Simulation summary

We ran DD-r²SCAN on a Cu-for-Hf substitution in monoclinic hafnium oxide (net spin 2 μB at charge +1 and 1 μB at charge 0) (remark: the same atoms are lower as another defect; the spin is unsure; such values missed their lab check) and found that its vertical luminescence energy for conduction-band electron capture, initial defect charge +1 is 4.63 eV.